- RbTl3(CO3)Cl2 (Pm), anion: Cl: r²SCAN+rVV10 reaction energy for hydrolysis to HCl 1.30 eV per H₂O
- NaSrGdCl6 (P3): r²SCAN+rVV10 reaction energy for hydrolysis to HCl -0.05 eV per H₂O
- GaRuCl7 (No. 2), anion: Cl: r²SCAN+rVV10 reaction energy for hydrolysis to HCl -0.11 eV per H₂O